DFT results

When Cu2SiGeAs2Te2 (R3m) (2 + 2 superlattice) is calculated with DFT (r2SCAN), the formation energy is -0.04 eV per atom.
When tetragonal Nb2CrRh (P4/mmm, no. 123) is calculated with RPA@r2SCAN, the formation energy is -0.19 eV per atom.